[Stillinger-Weber (force field)] trigonal Cd4Hg2STe5 [P3m1], +2% biaxial strain in the (0001) plane: average volume per atom = 33 A^3/atom
[r²SCAN+SOC] tetragonal ordered CdSn0.5Ge0.5As2 [I-42m] (remark: doubtful: it includes the strain energy of another functional's geometry): formation energy = -0.1 eV atom⁻¹
[PBEsol] rhombohedral CuSc2O [R3m], +1.5% biaxial strain in the (0001) plane: average volume per atom = 14 A^3/atom
[HSE06] rhombohedral ScAuS2 [R-3m]: calculated bandgap = 2.2 eV
[PBEsol] GaAl3N3P [Cm]: lowest zone-center optical phonon frequency (negative if imaginary) = 133.3 cm^-1
[r²SCAN+D3(BJ)] trigonal ordered Al0.25Ga0.75SeF [P3m1]: lowest zone-center optical phonon frequency (negative if imaginary) = 59.39 cm^-1, orientationally averaged electronic relative permittivity εr,∞ = 4.218, n_avg (long-wavelength limit, mean over directions) = 2.054, extraordinary minus ordinary refractive index = -0.537
[LDA] orthorhombic SrSiO3 [P2_12_12_1]: electron band mass = 0.43 m_e
[MACE-MPA-0 (machine-learned potential)] tetragonal TiMoSb [I4mm]: lowest zone-center optical phonon frequency (negative if imaginary) = 118.1 cm^-1
[r2SCAN] TiO [P-62m] (remark: without LO-TO splitting): highest phonon wavenumber at q = 0 (without LO–TO splitting) = 590 cm^-1
[PBEsol] tetragonal RuCuGa2 [P4/mmm], on the lattice of RuIrGa2: calculated bandgap = 0.0 eV
[HSE12s] trigonal NaScTe2 [P-3m1]: calculated minimum direct band gap = 2.221 eV
[PBEsol] orthorhombic BaYCuSe3 [Cmcm]: average volume per atom = 25 A^3/atom